Simulation summary

r2SCAN predicts that half-Heusler titanium cobalt antimonide in F-43m has a m_e* of 2.02 m_0.